Computed values

## cubic antiperovskite Sr3GeO in Pm-3m
rev-vdW-DF2 results
lowest q = 0 optical phonon frequency ν_opt (minus sign if imaginary): 69.73 cm⁻¹

## SnCuAuZr in Pmmm
PET-OMat-S (machine-learned potential) results
isotropic shear modulus μ (Hill approximation): 34.44 GPa
VRH-averaged elastic modulus E: 92.84 GPa
ν_VRH: 0.348
polycrystalline longitudinal sound velocity: 3.764 km s⁻¹
S-wave velocity of the polycrystalline material: 1.818 km s⁻¹
Debye characteristic temperature from elastic data: 229.0 K

## LaAgSb in P63/mmc
PBEsol results
resistivity ρ at 300 K: 93.3 μΩ cm

## InLiNa2Br2Cl4 in P1
r2SCAN results
longest center-to-vertex distance in the Br coordination polyhedron: 3.069 Å